Relaxed structures from a DFT study of Si on Al's site at the Al core of the 90° Shockley partial in AlAs (F-43m)

They can include metastable forms and reference structures, such as a clean host or a free molecule. Learned potentials proposed many of the starting structures, and made any amorphous part.

The defect in the dipole's cell (Al287As288Si, net moment 1 μB), relaxed in r2SCAN:
576
Lattice="19.6482 -19.728 0.0167 22.0094 19.728 -0.0284 0 0 16.0645" pbc="T T T"
As 20.435 -16.857 0.018
Al 22.728 -16.024 0.02
As 15.679 -13.561 0.021
As 22.629 -13.564 0.01
Al 18.003 -12.737 0.019
As 10.992 -10.272 0.03
As 17.977 -10.272 0.013
Al 20.299 -9.452 0.008
Al 13.325 -9.432 0.007
As 20.339 -6.989 0.007
Al 15.72 -6.152 0.003
Al 22.658 -6.161 0
Al 29.517 -6.243 0.015
Al 8.618 -6.126 0.026
As 29.556 -3.797 0.002
As 36.252 -3.763 0.018
As 8.53 -3.659 0.027
As 15.854 -3.693 -0.001
Al 3.814 -2.867 0.02
Al 18.216 -2.87 0
As 18.583 -0.427 -0.005
Al 1.115 0.415 0.02
Al 7.91 0.426 0.039
As 35.471 2.825 0.021
As 21.2 2.876 -0.008
Al 23.533 3.713 -0.01
Al 37.788 3.699 0.002
Al 16.697 3.762 -0.004
As 30.656 6.11 0.037
As 16.754 6.201 0.003
As 23.64 6.172 -0.003
Al 19.052 7.009 -0.003
Al 25.972 6.986 0.004
Al 32.995 6.961 0.015
As 19.066 9.459 0.005
As 26.005 9.452 0.003
Al 14.456 10.227 0.022
Al 21.367 10.286 -0.003
Al 28.333 10.277 0.015
As 21.323 12.745 -0.003
As 28.306 12.748 0.001
Al 16.706 13.518 0.005
Al 23.63 13.567 -0.006
As 23.515 16.026 -0.014
Al 18.866 16.843 -0.008
As 3.462 -0.416 0.07
Al 30.649 3.621 0.086
As 14.424 12.67 0.064
Al 31.848 -3.007 0.174
Al 13.998 0.607 0.246
As 32.243 -0.638 0.54
Al 11.668 0.619 1.33
As 12.255 -3.566 1.85
As 34.762 -0.519 1.939
Al 24.376 0.424 1.929
As 10.973 2.929 1.913
Al 8.717 7.005 1.949
As 16.977 -16.848 2.029
Al 19.286 -16.02 2.029
As 19.174 -13.56 2.023
As 26.066 -13.522 1.991
Al 14.477 -12.767 2.031
Al 21.482 -12.738 2.019
As 14.476 -10.28 2.022
As 21.449 -10.279 2.014
As 28.342 -10.284 1.988
Al 23.754 -9.45 2.011
Al 30.657 -9.521 2.003
Al 9.831 -9.405 2.04
Al 16.812 -9.45 2.022
As 30.648 -7.09 2.005
As 16.856 -6.978 2.025
As 23.783 -6.994 2.008
As 9.844 -6.908 2.03
Al 19.194 -6.161 2.016
Al 26.092 -6.189 2.002
Al 12.19 -6.059 1.953
As 5.036 -3.671 2.034
As 19.33 -3.697 2.02
As 26.184 -3.729 1.997
Al 21.672 -2.86 2.002
Al 28.49 -2.937 2.002
Al 35.146 -2.921 2.041
Al 14.704 -2.817 1.986
As 28.801 -0.478 1.953
As 22.019 -0.41 1.986
Al 17.547 0.412 2.032
Al 39.333 0.423 1.989
As 4.224 2.867 2.006
As 17.771 2.871 2.005
As 24.698 2.875 1.988
Al 34.212 3.56 2.038
Al 20.075 3.709 2.005
Al 27.07 3.672 1.995
Al 6.477 3.763 1.979
Al 13.239 3.801 1.969
As 27.146 6.145 2.006
As 34.153 6.07 2.015
As 13.299 6.232 2.001
As 20.179 6.168 2.005
Al 15.608 6.996 2.011
Al 22.491 7.001 2.005
Al 29.493 6.954 2.048
As 15.612 9.437 2.025
As 29.518 9.444 2.024
As 22.523 9.463 2.007
Al 17.907 10.265 2.012
Al 24.841 10.289 2.009
As 17.864 12.717 2.014
As 24.812 12.755 2.005
Al 20.154 13.555 2.006
Al 27.133 13.59 2.011
As 20.037 16.011 1.995
Al 22.323 16.849 1.993
As 22.011 19.305 1.991
Al 32.932 -6.266 2.106
Al 7.359 -2.798 2.071
As 15.271 -0.423 2.069
Al 4.657 0.424 2.06
As 31.775 2.76 2.135
As 32.894 -3.832 2.207
As 7.049 -0.346 2.182
Al 31.072 0.376 2.381
As 11.78 -0.389 3.646
Al 11.193 -2.763 3.925
Al 27.684 0.412 3.905
Al 35.876 0.403 3.908
Al 9.864 3.788 3.946
As 20.443 -16.854 4.036
Al 22.739 -16.024 4.035
As 15.686 -13.559 4.035
As 22.632 -13.568 4.025
Al 18.009 -12.737 4.03
Al 24.927 -12.739 4.016
As 10.992 -10.277 4.041
As 17.982 -10.274 4.026
As 24.887 -10.29 4.014
Al 20.303 -9.454 4.022
Al 27.191 -9.496 3.999
Al 13.315 -9.4 4.019
As 27.188 -7.058 4.006
As 20.341 -6.993 4.02
As 13.335 -6.905 3.996
Al 29.504 -6.335 4.01
Al 22.657 -6.163 4.014
Al 15.696 -6.122 4.029
Al 8.683 -6.015 4.041
As 29.497 -3.919 3.99
As 36.288 -3.758 4.041
As 15.798 -3.654 4.038
As 22.781 -3.704 4.01
As 8.714 -3.496 4.047
Al 3.795 -2.876 4.033
Al 18.184 -2.852 4.023
Al 25.1 -2.881 4.002
As 3.461 -0.422 4.022
As 25.382 -0.425 3.982
As 38.236 -0.417 3.999
Al 1.136 0.421 4.01
Al 14.079 0.394 4.034
Al 20.913 0.423 4.024
As 28.215 2.836 4.028
As 14.325 2.864 3.959
As 21.209 2.877 4.009
As 35.481 2.852 4.032
As 7.566 3.012 4
Al 16.625 3.692 4.002
Al 23.542 3.71 3.999
Al 37.803 3.704 4.007
As 16.724 6.15 4.015
As 9.863 6.229 3.952
As 23.65 6.175 4.008
Al 12.16 7.02 4.004
Al 19.028 6.979 4.012
Al 25.982 6.998 4.01
Al 32.995 6.954 4.023
As 19.054 9.435 4.015
As 12.154 9.454 4.011
As 26.024 9.472 4.013
Al 14.466 10.225 4.037
Al 21.356 10.273 4.015
Al 28.355 10.316 4.023
As 21.316 12.731 4.012
As 28.361 12.805 4.013
Al 16.723 13.521 4.03
Al 23.621 13.558 4.011
As 23.502 16.016 4.002
Al 18.892 16.855 4.007
As 18.568 -0.409 4.083
Al 30.636 3.607 4.13
As 30.653 6.098 4.077
As 14.448 12.659 4.071
Al 31.717 -3.039 4.218
Al 8.048 0.616 4.284
As 31.211 -0.621 4.741
Al 10.373 0.61 5.373
As 28.9 -0.618 5.761
As 34.863 -0.467 5.937
As 10.987 2.94 5.926
As 16.973 -16.847 6.049
Al 19.287 -16.022 6.047
As 19.173 -13.561 6.041
As 26.066 -13.523 6.037
Al 14.514 -12.718 6.039
Al 21.484 -12.742 6.036
As 21.448 -10.283 6.031
As 28.343 -10.274 6.01
As 14.489 -10.243 6.027
Al 23.754 -9.458 6.022
Al 30.653 -9.496 6.035
Al 9.83 -9.407 6.046
Al 16.825 -9.438 6.032
As 30.647 -7.061 6.041
As 16.865 -6.975 6.025
As 23.778 -7.004 6.022
As 9.841 -6.911 6.045
Al 19.201 -6.16 6.026
Al 26.089 -6.213 6.016
Al 12.186 -6.06 6.025
As 26.166 -3.762 6.013
As 5.01 -3.704 6.033
As 19.333 -3.701 6.021
As 12.245 -3.569 6.021
Al 28.479 -3.035 5.987
Al 21.672 -2.865 6.019
Al 35.141 -2.931 6.034
Al 7.32 -2.814 6.037
As 22.018 -0.416 6.029
Al 24.336 0.441 6.002
Al 39.374 0.429 5.993
As 4.219 2.874 6.032
As 17.741 2.867 6.016
As 24.678 2.889 6.015
Al 13.273 3.732 5.975
Al 20.06 3.697 6.012
Al 27.036 3.705 6.01
Al 6.486 3.759 6.031
As 13.296 6.181 5.997
As 20.172 6.159 6.019
As 27.134 6.169 6.026
As 34.2 6.162 6.033
Al 8.717 7.012 5.971
Al 15.598 6.98 6.023
Al 22.487 6.99 6.016
As 15.611 9.426 6.042
As 22.519 9.452 6.021
As 29.512 9.461 6.036
Al 17.911 10.247 6.025
Al 24.837 10.275 6.021
As 17.878 12.696 6.026
As 24.802 12.738 6.018
Al 20.163 13.554 6.023
Al 27.12 13.567 6.016
As 20.052 16.013 6.015
Al 22.339 16.855 6.017
As 22.067 19.317 6.014
Al 32.949 -6.285 6.093
Al 14.657 -2.793 6.063
As 6.754 -0.414 6.113
Al 4.482 0.414 6.073
Al 17.362 0.422 6.073
Al 34.295 3.692 6.053
Al 29.48 6.978 6.058
As 32.917 -3.847 6.163
As 14.967 -0.345 6.191
As 31.959 2.827 6.156
Al 32.629 0.442 6.435
As 10.232 -0.398 7.677
Al 10.838 -2.779 7.936
As 25.549 -0.417 7.941
Al 27.936 0.418 7.882
Al 35.972 0.392 7.916
Al 9.88 3.78 7.929
As 22.638 -13.56 8.045
Al 18.008 -12.733 8.049
Al 24.926 -12.702 8.034
As 17.979 -10.268 8.043
As 24.902 -10.253 8.032
Al 27.212 -9.455 8.019
Al 13.322 -9.419 8.041
Al 20.302 -9.449 8.038
As 20.341 -6.986 8.037
As 27.233 -7.002 8.027
As 13.36 -6.938 8.02
Al 22.661 -6.16 8.03
Al 29.544 -6.216 8.043
Al 15.715 -6.147 8.036
As 29.61 -3.751 8.034
As 36.282 -3.791 8.03
As 15.845 -3.689 8.028
As 22.792 -3.696 8.026
Al 18.207 -2.868 8.033
Al 25.117 -2.864 8.011
As 18.557 -0.423 8.033
As 38.284 -0.432 8.004
Al 20.883 0.427 8.017
As 7.633 2.878 8.007
As 21.193 2.878 8.025
As 28.247 2.859 7.993
As 14.402 3.008 8.012
Al 23.526 3.715 8.021
Al 37.805 3.71 8.034
Al 16.689 3.759 8.028
As 9.858 6.218 7.973
As 16.755 6.2 8.033
As 23.636 6.174 8.03
Al 12.165 6.99 8.002
Al 19.053 7.007 8.03
Al 25.968 6.988 8.036
Al 32.993 6.971 8.04
As 12.159 9.425 8.013
As 19.067 9.458 8.037
As 26.001 9.453 8.035
Al 21.369 10.284 8.032
Al 28.329 10.277 8.045
As 21.327 12.742 8.033
As 28.302 12.745 8.032
Al 16.724 13.491 8.03
Al 23.634 13.566 8.03
As 23.522 16.025 8.026
Al 18.89 16.831 8.023
As 20.444 -16.853 8.059
Al 22.738 -16.021 8.053
As 15.682 -13.553 8.052
As 10.99 -10.264 8.06
Al 8.612 -6.126 8.055
As 8.523 -3.666 8.057
Al 3.822 -2.866 8.055
As 3.478 -0.415 8.133
Al 1.139 0.421 8.082
Al 7.944 0.407 8.069
As 35.483 2.832 8.055
Al 30.647 3.629 8.11
As 30.655 6.116 8.064
Al 14.462 10.224 8.051
As 14.433 12.667 8.091
Al 31.931 -3.02 8.231
Al 13.968 0.614 8.303
As 32.488 -0.612 8.734
Al 11.628 0.636 9.398
As 34.77 -0.612 9.807
As 12.251 -3.539 9.91
As 28.831 -0.474 9.94
As 10.97 2.959 9.936
As 26.071 -13.533 10.028
Al 21.484 -12.735 10.049
As 21.452 -10.276 10.044
As 28.339 -10.278 10.024
Al 30.656 -9.525 10.035
Al 23.758 -9.447 10.04
As 30.644 -7.094 10.039
As 23.789 -6.991 10.037
Al 19.195 -6.161 10.046
Al 26.099 -6.185 10.03
Al 12.189 -6.043 10
As 19.331 -3.697 10.047
As 26.195 -3.723 10.02
Al 21.671 -2.86 10.03
Al 28.503 -2.934 10.029
Al 14.707 -2.825 10.024
As 22.018 -0.409 10.013
Al 24.373 0.428 9.958
Al 39.324 0.431 10.031
As 4.236 2.869 10.043
As 17.766 2.87 10.037
As 24.696 2.878 10.017
Al 6.494 3.749 9.989
Al 20.072 3.709 10.039
Al 27.067 3.676 10.026
Al 13.242 3.81 9.991
As 27.144 6.148 10.037
As 34.15 6.082 10.042
As 13.301 6.239 10.03
As 20.177 6.168 10.041
Al 8.715 7.014 9.98
Al 15.611 6.995 10.04
Al 22.489 7.001 10.041
As 22.523 9.463 10.043
Al 17.91 10.261 10.047
Al 24.842 10.289 10.043
As 24.815 12.755 10.041
Al 20.157 13.55 10.041
Al 27.136 13.591 10.043
As 20.039 16.008 10.036
Al 22.326 16.849 10.03
As 21.999 19.304 10.035
As 16.982 -16.843 10.063
Al 19.292 -16.014 10.063
As 19.175 -13.556 10.055
Al 14.478 -12.761 10.06
As 14.475 -10.276 10.051
Al 9.832 -9.401 10.072
Al 16.813 -9.449 10.053
As 16.856 -6.978 10.054
As 9.845 -6.903 10.061
Al 32.937 -6.311 10.142
As 5.041 -3.668 10.07
Al 35.151 -3.044 10.055
Al 7.366 -2.797 10.1
As 15.243 -0.427 10.12
Al 4.677 0.428 10.114
Al 17.53 0.411 10.077
Al 34.201 3.581 10.058
Al 29.491 6.961 10.076
As 15.615 9.436 10.057
As 29.517 9.45 10.054
As 17.866 12.713 10.053
As 7.086 -0.336 10.24
As 31.765 2.783 10.166
As 32.893 -3.879 10.268
Al 31.07 0.406 10.443
As 11.73 -0.343 11.785
Al 27.708 0.405 11.918
Al 9.866 3.816 11.944
Al 24.923 -12.739 12.044
As 24.884 -10.29 12.045
Al 27.187 -9.495 12.035
As 27.183 -7.058 12.04
As 20.342 -6.995 12.048
As 13.34 -6.909 12.029
Al 29.5 -6.342 12.045
Al 22.658 -6.163 12.042
As 29.487 -3.925 12.021
As 22.784 -3.703 12.035
Al 25.103 -2.879 12.025
Al 11.166 -2.766 11.984
As 25.399 -0.423 11.999
As 38.116 -0.423 11.977
Al 1.124 0.421 12.048
Al 35.73 0.408 11.97
As 14.328 2.871 11.985
As 21.212 2.877 12.041
As 7.582 3.021 12.041
Al 16.634 3.694 12.037
Al 23.545 3.71 12.032
Al 37.793 3.697 12.034
As 16.721 6.15 12.049
As 9.862 6.244 11.991
As 23.652 6.174 12.041
Al 12.165 7.018 12.034
Al 19.027 6.98 12.048
Al 25.984 6.997 12.045
As 12.153 9.45 12.044
As 26.025 9.471 12.047
As 28.361 12.803 12.047
Al 23.621 13.557 12.046
As 23.501 16.016 12.039
Al 18.872 16.85 12.034
As 20.446 -16.852 12.069
Al 22.741 -16.019 12.064
As 15.676 -13.566 12.064
As 22.628 -13.565 12.057
Al 18.002 -12.742 12.061
As 10.993 -10.275 12.073
As 17.979 -10.278 12.056
Al 20.3 -9.456 12.052
Al 13.317 -9.404 12.052
Al 15.703 -6.129 12.062
Al 8.685 -6.028 12.075
As 36.27 -3.763 12.098
As 15.81 -3.662 12.069
As 8.706 -3.506 12.083
Al 3.794 -2.876 12.066
Al 18.194 -2.856 12.055
As 3.452 -0.423 12.056
As 18.579 -0.412 12.111
Al 14.085 0.414 12.095
Al 20.923 0.423 12.055
As 28.216 2.834 12.055
As 35.452 2.856 12.05
As 30.648 6.112 12.106
Al 32.993 6.957 12.057
As 19.052 9.436 12.053
Al 14.467 10.21 12.073
Al 21.355 10.272 12.05
Al 28.356 10.313 12.056
As 14.446 12.641 12.114
As 21.314 12.731 12.05
Al 16.717 13.51 12.069
Al 30.626 3.628 12.166
Al 31.702 -3.049 12.264
Al 8.037 0.647 12.352
As 31.179 -0.629 12.733
Si 10.331 0.647 13.432
As 28.888 -0.63 13.791
As 10.958 2.907 13.936
As 28.337 -10.278 14.046
Al 26.08 -6.217 14.049
As 26.149 -3.765 14.041
As 12.263 -3.58 14.043
Al 28.462 -3.049 14.021
Al 21.68 -2.866 14.049
As 34.786 -0.459 14.013
Al 24.357 0.436 14.03
Al 39.288 0.417 14.004
As 17.749 2.867 14.05
As 24.683 2.885 14.047
Al 13.289 3.698 14.014
Al 20.068 3.698 14.045
Al 27.041 3.697 14.046
As 13.277 6.152 14.031
Al 8.711 7.011 14.01
Al 22.489 6.99 14.049
Al 27.122 13.565 14.05
As 20.032 16.019 14.047
Al 22.321 16.857 14.044
As 22.005 19.316 14.022
As 16.957 -16.853 14.073
Al 19.274 -16.028 14.074
As 19.163 -13.567 14.072
As 26.06 -13.518 14.068
Al 14.511 -12.727 14.074
Al 21.474 -12.745 14.067
As 14.491 -10.252 14.057
As 21.441 -10.286 14.063
Al 23.746 -9.46 14.052
Al 30.648 -9.505 14.069
Al 9.832 -9.412 14.083
Al 16.826 -9.444 14.064
As 30.636 -7.072 14.076
As 16.87 -6.981 14.057
As 23.769 -7.007 14.053
As 9.844 -6.915 14.08
Al 32.937 -6.294 14.129
Al 19.205 -6.163 14.057
Al 12.192 -6.075 14.058
As 5.009 -3.705 14.066
As 19.342 -3.704 14.052
Al 35.101 -2.919 14.088
Al 7.321 -2.83 14.072
Al 14.68 -2.801 14.094
As 6.766 -0.42 14.136
As 22.036 -0.418 14.055
Al 4.482 0.421 14.091
Al 17.39 0.42 14.104
As 4.219 2.879 14.061
Al 34.274 3.686 14.094
Al 6.481 3.769 14.07
As 20.174 6.159 14.052
As 27.137 6.163 14.059
As 34.197 6.157 14.065
Al 15.587 6.963 14.06
Al 29.481 6.978 14.097
As 15.602 9.411 14.08
As 22.52 9.452 14.054
As 29.513 9.46 14.071
Al 17.901 10.246 14.062
Al 24.839 10.274 14.054
As 17.866 12.699 14.07
As 24.803 12.737 14.051
Al 20.151 13.557 14.055
As 32.889 -3.863 14.202
As 15.001 -0.353 14.218
As 31.937 2.84 14.175
Al 32.514 0.439 14.458
As 10.209 -0.379 15.638
Al 10.854 -2.801 15.937
Al 27.954 0.405 15.934
As 13.369 -6.955 16.047
Al 25.115 -2.866 16.048
As 25.558 -0.421 15.977
As 38.242 -0.426 16.036
Al 20.904 0.424 16.044
As 28.251 2.85 16.029
As 7.611 2.887 16.05
Al 9.866 3.753 15.993
As 9.859 6.194 16
Al 12.163 6.981 16.041
As 12.155 9.417 16.046
Al 24.914 -12.702 16.066
As 24.889 -10.258 16.063
Al 27.199 -9.467 16.054
As 27.21 -7.021 16.06
As 22.791 -3.698 16.061
Al 35.899 0.362 16.051
As 14.411 3.006 16.052
